Q: What does a learned potential, quasi-harmonic to first order, on a structure that the potential relaxed and DFT didn't give for In5Al7O18 in P-31m?
A: The direction-averaged linear CTE at 300 K (MLIP) is 5.1 ppm/°C, the mean linear thermal expansion coefficient from 300 to 1000 K predicted by a machine-learning potential is 6.8 ppm/°C, the mean Grüneisen constant at 300 K using a machine-learned force field is 1.18, the (∂P/∂T)_V at 300 K from a machine-learned interatomic potential is 3.28 MPa/K, the a-axis CTE at 300 K (MLIP) is 6.0 ppm/°C and the b-axis CTE at 300 K (ML potential) is 6.0 ppm/°C.